Cu<sub>3</sub>O<sub>2</sub>(AsF<sub>6</sub>) [#12] was studied in r2SCAN+rVV10, where its volume magnetization μ<sub>0M</sub> equals 0.14 T and its spin polarization ratio at the Fermi level equals -100 %.